First-principles data

zinc-blende GaAs (F-43m), N on As's site next to Sn on Ga's site, charge -1; r2SCAN (remark: such values missed their lab check, which had only other elements; one k-point can split like atoms by about 0.3 eV); Ga 2p core-electron binding energy shift ΔCEBE referenced to defect-free bulk (initial-state model, mean of 3 atoms at a distance of 2.5 Å from the defect centre) -0.31 eV; Ga 2p core-electron binding energy shift ΔCEBE referenced to defect-free bulk (initial-state model, mean of 2 atoms at a distance of 5.6 Å from the defect centre) -0.30 eV